DFT results

With DFT-r2SCAN, we obtain for the H-N pair (Hᵢ–Nᵢ) in monoclinic hafnium dioxide (defect charge of 0) (remark: such values missed their lab check) an initial-state O 1s core-level binding energy shift relative to the pristine crystal for an atom 1.7 Å from the defect center of 2.12 eV, an initial-state O 1s ΔBE referenced to the defect-free host (1 atom, distance to defect center 2.3 Å, algebraic minimum over 2 nonequivalent sites at that distance) of -0.21 eV, an initial-state ΔEB(O 1s) w.r.t. perfect crystal (one atom at r = 2.3 Å from defect center, higher-valued of 2 site types at this r) of 0.07 eV, an initial-state O 1s core-level binding energy shift relative to the pristine crystal for an atom 2.5 Å from the defect center of -0.03 eV, an initial-state O 1s core-level binding energy shift relative to the pristine crystal for an atom 2.6 Å from the defect center of 0.07 eV and an initial-state O 1s ΔBE referenced to the defect-free host (1 atom, distance to defect center 2.8 Å, algebraic minimum over 2 nonequivalent sites at that distance) of -0.08 eV.
Calculations on a Ti vacancy defect (Vac_Ti) in tetragonal strontium titanium oxide [I4/mcm] (defect charge of -4) with DFT-r2SCAN (remark: such values missed their lab check) yield a ΔEB(O 1s) relative to the perfect crystal (initial state, mean of 6 atoms 2.1 Å from the defect centre) of -0.56 eV.
Calculations on the Zr-O pair (Zr_Si–Oᵢ) in alpha-quartz silicon(IV) oxide [P3₂21] (defect charge of -2) with DFT-r2SCAN (remark: such values missed their lab check) yield an initial-state O 1s core-level binding energy shift relative to the pristine crystal for an atom 0.6 Å from the defect center of -3.24 eV, an initial-state O 1s core-level binding energy shift relative to the pristine crystal for an atom 2.2 Å from the defect center of -1.54 eV, an initial-state O 1s core-level binding energy shift relative to the pristine crystal for an atom 2.3 Å from the defect center of -3.81 eV, an initial-state O 1s core-level binding energy shift relative to the pristine crystal for an atom 2.6 Å from the defect center of -1.76 eV, an initial-state O 1s core-level binding energy shift relative to the pristine crystal for an atom 2.7 Å from the defect center of -3.07 eV and an initial-state O 1s core-level binding energy shift relative to the pristine crystal for an atom 3.2 Å from the defect center of -2.33 eV.
With DFT-r2SCAN, we obtain for the W-O pair (W_In–Oᵢ) in cubic indium sesquioxide (net charge +1, at the In lattice position having 6 O atoms 2.13 to 2.23 Å away) (remark: such values missed their lab check) an initial-state O 1s core-level binding energy shift relative to the pristine crystal for an atom 3.2 Å from the defect center of 0.35 eV, an initial-state O 1s core-level binding energy shift relative to the pristine crystal for an atom 3.3 Å from the defect center of 0.32 eV, an O 1s BE shift vs. the defect-free crystal in the initial-state approximation (single atom 3.4 Å from the defect centre, 3rd highest in value of 3 environments at this distance) of -0.09 eV, an oxygen 1s initial-state chemical shift in binding energy, referenced to the perfect lattice, for the atom with the 2nd highest value among 3 distinct kinds lying 3.4 Å from the centre of the defect of 0.31 eV, an oxygen 1s initial-state core-level shift (CLS) in binding energy with respect to the pristine crystal, for the one atom with the highest value among 3 inequivalent types 3.4 Å from the center of the defect of 0.46 eV and an initial-state O 1s core-level binding energy shift relative to the pristine crystal for an atom 3.6 Å from the defect center of 0.39 eV.
Calculations on the C-Mg pair (C_O–Mg_Hf) in hafnium zirconate (HfZrO₄) [Pc] (+2 charge state, polar o-phase, Hf and Zr ordered on alternate (001) planes, O site with O–Hf = 2.04–2.13 Å (×2) and O–Zr = 2.17 Å (×1)) with DFT-r2SCAN (remark: such values missed their lab check) yield an initial-state O 1s core-level binding energy shift relative to the pristine crystal for an atom 1.4 Å from the defect center of 2.52 eV, an initial-state O 1s core-level binding energy shift relative to the pristine crystal for an atom 1.6 Å from the defect center of 2.26 eV, an initial-state O 1s core-level binding energy shift relative to the pristine crystal for an atom 2.3 Å from the defect center of 0.08 eV, an initial-state O 1s core-level binding energy shift relative to the pristine crystal for an atom 2.6 Å from the defect center of 0.04 eV, an initial-state O 1s core-level binding energy shift relative to the pristine crystal for an atom 3.1 Å from the defect center of 0.29 eV and an initial-state ΔEB(O 1s) w.r.t. perfect crystal (one atom at r = 3.2 Å from defect center, 4th highest value of 4 site types at this r) of -0.17 eV.
With DFT-r2SCAN, we obtain for Al on Zr's site next to interstitial H in monoclinic ZrO2 [P21/c] (charge -2) (remark: such values missed their lab check) an initial-state O 1s core-level binding energy shift relative to the pristine crystal for an atom 0.4 Å from the defect center of -0.79 eV, an initial-state O 1s core-level binding energy shift relative to the pristine crystal for an atom 2.3 Å from the defect center of -0.67 eV, an initial-state O 1s core-level binding energy shift relative to the pristine crystal for an atom 2.4 Å from the defect center of -0.22 eV, an initial-state O 1s core-level binding energy shift relative to the pristine crystal for an atom 2.6 Å from the defect center of -0.82 eV, an initial-state O 1s core-level binding energy shift relative to the pristine crystal for an atom 2.8 Å from the defect center of -0.19 eV and an initial-state O 1s core-level binding energy shift relative to the pristine crystal for an atom 2.9 Å from the defect center of -0.52 eV.
With DFT-r2SCAN, we obtain for the W-vacancy pair (W_In–Vac_Zn) in indium gallium zinc oxide (InGaZnO₄) [P2/m] (q = +1 defect on the In lattice site with d(In–O) = 2.17–2.23 Å (×6), Ga/Zn row-ordered model) (remark: such values missed their lab check) an initial-state O 1s core-level binding energy shift relative to the pristine crystal for an atom 1.1 Å from the defect center of 1.31 eV, an initial-state O 1s core-level binding energy shift relative to the pristine crystal for an atom 1.5 Å from the defect center of 0.64 eV, an initial-state O 1s ΔBE referenced to the defect-free host (1 atom, distance to defect center 2.6 Å, algebraic minimum over 2 nonequivalent sites at that distance) of 1.02 eV, an initial-state ΔEB(O 1s) w.r.t. perfect crystal (one atom at r = 2.6 Å from defect center, higher-valued of 2 site types at this r) of 1.16 eV, an initial-state O 1s core-level binding energy shift relative to the pristine crystal for an atom 3.0 Å from the defect center of 0.70 eV and an initial-state O 1s ΔBE referenced to the defect-free host (1 atom, distance to defect center 3.1 Å, algebraic minimum over 2 nonequivalent sites at that distance) of -0.73 eV.
With DFT-r2SCAN, we obtain for Mg incorporated on the Ti sublattice (Mg_Ti) in anatase (titanium(IV) oxide) (defect charge of 0) (remark: such values missed their lab check; metastable, as the same atoms form a lower defect) an initial-state O 1s core-level binding energy shift relative to the pristine crystal for an atom 3.9 Å from the defect center of 2.08 eV.
With DFT-r2SCAN, we obtain for a vacancy of Ge in rutile GeO2 [P42/mnm] (charge -4) (remark: such values missed their lab check) an oxygen 1s initial-state chemical shift in binding energy, referenced to the perfect lattice and averaged over the 4 atoms in the lower-valued of 2 distinct sets lying 2.0 Å from the centre of the defect of -3.11 eV, an average initial-state O 1s core-level shift (CLS, binding-energy scale) from pristine bulk for 2 atoms in the shell 2.0 Å from the defect center, higher in value of the shell's 2 environments of -2.70 eV, a ΔEB(Ge 2p) relative to the perfect crystal (initial state, mean of 2 atoms 2.7 Å from the defect centre) of -1.86 eV and a ΔEB(Ge 2p) relative to the perfect crystal (initial state, mean of 8 atoms 3.4 Å from the defect centre) of -1.39 eV.
With DFT-r2SCAN, we obtain for Te on O's site in α-Al2O3 [R-3c] (charge 0) (remark: such values missed their lab check) a ΔEB(O 1s) relative to the perfect crystal (initial state, mean of 2 atoms 3.9 Å from the defect centre) of 0.47 eV.
Calculations on Al on Sn's site next to a vacancy of O in rutile SnO2 [P42/mnm] (charge +1) with DFT-r2SCAN (remark: such values missed their lab check) yield a ΔEB(O 1s) relative to the perfect crystal (initial state, mean of 4 atoms 2.1 Å from the defect centre) of -0.01 eV, an initial-state O 1s core-level binding energy shift relative to the pristine crystal for an atom 3.0 Å from the defect center of -0.07 eV, an initial-state O 1s core-level binding energy shift relative to the pristine crystal for an atom 3.4 Å from the defect center of 0.51 eV, a ΔEB(O 1s) relative to the perfect crystal (initial state, mean of 2 atoms 3.5 Å from the defect centre) of 0.63 eV, a ΔEB(O 1s) relative to the perfect crystal (initial state, mean of 2 atoms 3.6 Å from the defect centre) of 0.60 eV and an initial-state O 1s core-level binding energy shift relative to the pristine crystal for an atom 3.7 Å from the defect center of 1.17 eV.
Calculations on a vacancy of La in rhombohedral LaAlO3 [R-3c] (charge -3) with DFT-r2SCAN (remark: such values missed their lab check) yield a ΔEB(O 1s) relative to the perfect crystal (initial state, mean of 3 atoms 2.7 Å from the defect centre) of -0.69 eV, a ΔEB(O 1s) relative to the perfect crystal (initial state, mean of 6 atoms 2.8 Å from the defect centre) of -0.53 eV and a ΔEB(O 1s) relative to the perfect crystal (initial state, mean of 3 atoms 2.9 Å from the defect centre) of -0.41 eV.
Calculations on Al on Si's site in ZrSiO4 [I41/amd] (charge -1) with DFT-r2SCAN (remark: such values missed their lab check) yield a ΔEB(O 1s) relative to the perfect crystal (initial state, mean of 4 atoms 1.7 Å from the defect centre) of -0.97 eV, a ΔEB(O 1s) relative to the perfect crystal (initial state, mean of 4 atoms 3.3 Å from the defect centre) of -0.28 eV and a ΔEB(O 1s) relative to the perfect crystal (initial state, mean of 5 atoms 3.5 Å from the defect centre) of -0.26 eV.
Calculations on N on O's site next to a vacancy of O in Si2N2O [Cmc21] (charge -1) with DFT-r2SCAN (remark: such values missed their lab check) yield an initial-state O 1s core-level binding energy shift relative to the pristine crystal for an atom 3.9 Å from the defect center of -0.65 eV.
With DFT-r2SCAN, we obtain for In on Ga's site next to a vacancy of O in beta-Ga2O3 [C2/m] (charge 0, on the O site with 3 Ga at 1.84 to 1.94 Å and the Ga site with 4 O at 1.84 to 1.87 Å) (remark: such values missed their lab check) an oxygen 1s initial-state chemical shift in binding energy, referenced to the perfect lattice and averaged over the 2 atoms in the lower-valued of 2 distinct sets lying 3.1 Å from the centre of the defect of -0.18 eV, an initial-state ΔEB(O 1s) w.r.t. perfect crystal (one atom at r = 3.1 Å from defect center, higher-valued of 2 site types at this r) of 0.07 eV, an initial-state O 1s core-level binding energy shift relative to the pristine crystal for an atom 3.4 Å from the defect center of 0.28 eV, an initial-state O 1s core-level binding energy shift relative to the pristine crystal for an atom 3.5 Å from the defect center of 0.23 eV and an initial-state O 1s core-level binding energy shift relative to the pristine crystal for an atom 3.6 Å from the defect center of 0.01 eV.
Calculations on the Si-vacancy pair (Si_La–Vac_La) in hexagonal lanthanum(III) oxide (defect charge of -2) with DFT-r2SCAN (remark: such values missed their lab check) yield an initial-state O 1s core-level binding energy shift relative to the pristine crystal for an atom 1.2 Å from the defect center of -0.12 eV, an initial-state O 1s core-level binding energy shift relative to the pristine crystal for an atom 1.8 Å from the defect center of 0.00 eV, a ΔEB(O 1s) relative to the perfect crystal (initial state, mean of 2 atoms 2.8 Å from the defect centre) of 0.25 eV, a ΔEB(O 1s) relative to the perfect crystal (initial state, mean of 2 atoms 3.1 Å from the defect centre) of -0.56 eV, an initial-state O 1s ΔBE referenced to the defect-free host (1 atom, distance to defect center 3.6 Å, algebraic minimum over 2 nonequivalent sites at that distance) of -0.50 eV and an initial-state ΔEB(O 1s) w.r.t. perfect crystal (one atom at r = 3.6 Å from defect center, higher-valued of 2 site types at this r) of -0.42 eV.